PET-OMat-S (machine-learned potential) run on RbMg4Sb3 (space group P4/mmm) finished: elastic constant C44 = 4.18 GPa, Poisson's ratio (Hill average) = 0.284, longitudinal speed of sound in a polycrystal = 3.061 km/s, transverse speed of sound in a polycrystal = 1.681 km/s, elastic Debye temperature = 175.6 K
PET-OMAD-S (machine-learned potential) run on MgHgS2 (space group I41/amd) finished: elastic constant C44 = 28.99 GPa, Poisson's ratio (Hill average) = 0.295, longitudinal speed of sound in a polycrystal = 4.330 km/s, transverse speed of sound in a polycrystal = 2.335 km/s, elastic Debye temperature = 290.1 K
PET-OMat-S (machine-learned potential) run on Cd2Hg2SeTe3 (space group P3m1) finished: elastic constant C44 = 11.23 GPa, Poisson's ratio (Hill average) = 0.335, longitudinal speed of sound in a polycrystal = 2.856 km/s, transverse speed of sound in a polycrystal = 1.423 km/s, elastic Debye temperature = 145.2 K
HISS run on cubic RuPtCuAl (space group F-43m) finished: elastic constant C44 = 137.6 GPa, Poisson's ratio (Hill average) = 0.287, longitudinal speed of sound in a polycrystal = 5.536 km/s, transverse speed of sound in a polycrystal = 3.023 km/s, elastic Debye temperature = 425.2 K
PET-OMAD-S (machine-learned potential) run on tetragonal YPt2Cu (space group I4/mmm) finished: elastic constant C44 = 55.46 GPa, Poisson's ratio (Hill average) = 0.367, longitudinal speed of sound in a polycrystal = 3.922 km/s, transverse speed of sound in a polycrystal = 1.798 km/s, elastic Debye temperature = 237.0 K
LDA run on In4P2AsSb (space group P3m1) finished: elastic constant C44 = 22.53 GPa, Poisson's ratio (Hill average) = 0.307, Vickers hardness (empirical estimate) = 3.989 GPa, longitudinal speed of sound in a polycrystal = 4.195 km/s, transverse speed of sound in a polycrystal = 2.215 km/s, elastic Debye temperature = 243.7 K
PET-OMat-S (machine-learned potential) run on hexagonal YHfAl6 (space group P-6m2) finished: elastic constant C44 = 63.33 GPa, Poisson's ratio (Hill average) = 0.276, longitudinal speed of sound in a polycrystal = 5.397 km/s, transverse speed of sound in a polycrystal = 3.003 km/s, elastic Debye temperature = 378.3 K
GGA-PBEsol run on PtS (space group P42/mmc) finished: elastic constant C44 = 28.55 GPa, Poisson's ratio (Hill average) = 0.395, longitudinal speed of sound in a polycrystal = 4.344 km/s, transverse speed of sound in a polycrystal = 1.812 km/s, elastic Debye temperature = 231.6 K
MACE-MPA-0+D3(BJ) (machine-learned potential) run on tetragonal Ca5OSe4 (space group I-4m2) finished: elastic constant C44 = 1.82 GPa, Poisson's ratio (Hill average) = 0.419
PET-OMat-S (machine-learned potential) run on tetragonal TaAgPtZn (space group I-4m2) finished: elastic constant C44 = 74.99 GPa, Poisson's ratio (Hill average) = 0.429, longitudinal speed of sound in a polycrystal = 3.806 km/s, transverse speed of sound in a polycrystal = 1.344 km/s, elastic Debye temperature = 179.3 K
SevenNet-l3i5 (machine-learned potential) run on GaInAl2O6 (space group P-3m1) finished: elastic constant C44 = 109.9 GPa, Poisson's ratio (Hill average) = 0.304, longitudinal speed of sound in a polycrystal = 7.627 km/s, transverse speed of sound in a polycrystal = 4.048 km/s, elastic Debye temperature = 613.7 K
GGA-PBEsol run on MgAuIn (space group F-43m) finished: elastic constant C44 = 22.74 GPa, Poisson's ratio (Hill average) = 0.366, longitudinal speed of sound in a polycrystal = 3.499 km/s, transverse speed of sound in a polycrystal = 1.610 km/s, elastic Debye temperature = 192.5 K
PET-OMat-S (machine-learned potential) run on Li2BaAsP (space group I4mm) finished: elastic constant C44 = 28.67 GPa, Poisson's ratio (Hill average) = 0.212, longitudinal speed of sound in a polycrystal = 4.687 km/s, transverse speed of sound in a polycrystal = 2.834 km/s, elastic Debye temperature = 335.5 K
SevenNet-l3i5 (machine-learned potential) run on rhombohedral CsMgZnBO3Br2 (space group R3) finished: elastic constant C44 = 5.35 GPa, Poisson's ratio (Hill average) = 0.316, longitudinal speed of sound in a polycrystal = 3.580 km/s, transverse speed of sound in a polycrystal = 1.855 km/s, elastic Debye temperature = 207.0 K
LDA run on cubic CoAlSi (space group F-43m) finished: elastic constant C44 = 63.19 GPa, Poisson's ratio (Hill average) = 0.334, longitudinal speed of sound in a polycrystal = 7.133 km/s, transverse speed of sound in a polycrystal = 3.564 km/s, elastic Debye temperature = 504.9 K
PET-OMAD-S (machine-learned potential) run on Zr4CuGa (space group I422) finished: elastic constant C44 = 31.61 GPa, Poisson's ratio (Hill average) = 0.363, longitudinal speed of sound in a polycrystal = 4.412 km/s, transverse speed of sound in a polycrystal = 2.048 km/s, elastic Debye temperature = 257.1 K
GGA-PBEsol run on rhombohedral GaBiTe2 (space group R-3m) finished: elastic constant C44 = 48.43 GPa, Poisson's ratio (Hill average) = 0.202, longitudinal speed of sound in a polycrystal = 3.251 km/s, transverse speed of sound in a polycrystal = 1.986 km/s, elastic Debye temperature = 211.1 K
HSE12s run on cubic TaNiSi (space group F-43m) finished: elastic constant C44 = 89.78 GPa, Poisson's ratio (Hill average) = 0.321, longitudinal speed of sound in a polycrystal = 5.647 km/s, transverse speed of sound in a polycrystal = 2.899 km/s, elastic Debye temperature = 394.6 K
PET-OMAD-S (machine-learned potential) run on rhombohedral Cd3BeS3Te (space group R3m) finished: elastic constant C44 = 18.80 GPa, Poisson's ratio (Hill average) = 0.341, longitudinal speed of sound in a polycrystal = 4.181 km/s, transverse speed of sound in a polycrystal = 2.054 km/s, elastic Debye temperature = 239.1 K
PET-OMat-S (machine-learned potential) run on rhombohedral CsReCl6 (space group R-3) finished: elastic constant C44 = 2.50 GPa, Poisson's ratio (Hill average) = 0.319, longitudinal speed of sound in a polycrystal = 1.672 km/s, transverse speed of sound in a polycrystal = 0.863 km/s, elastic Debye temperature = 90.76 K
GGA-PBEsol run on CrAs2 (space group P-6m2) finished: elastic constant C44 = 60.44 GPa, Poisson's ratio (Hill average) = 0.292, longitudinal speed of sound in a polycrystal = 5.206 km/s, transverse speed of sound in a polycrystal = 2.821 km/s, elastic Debye temperature = 367.2 K
PET-OMat-S (machine-learned potential) run on hexagonal HfZrCSb (space group P-6m2) finished: elastic constant C44 = 92.43 GPa, Poisson's ratio (Hill average) = 0.289, longitudinal speed of sound in a polycrystal = 4.913 km/s, transverse speed of sound in a polycrystal = 2.677 km/s, elastic Debye temperature = 340.7 K
PET-OMat-S+D3(BJ) (machine-learned potential) run on rhombohedral Cu2GeCl6 (space group R-3) finished: elastic constant C44 = 9.81 GPa, Poisson's ratio (Hill average) = 0.218
PET-OMat-S (machine-learned potential) run on BaIn4GeSi2 (space group P4/mmm) (remark: doubtful: it relaxed to a cell whose proportions differ from the given one's by over 8%) finished: elastic constant C44 = 5.61 GPa, Poisson's ratio (Hill average) = 0.405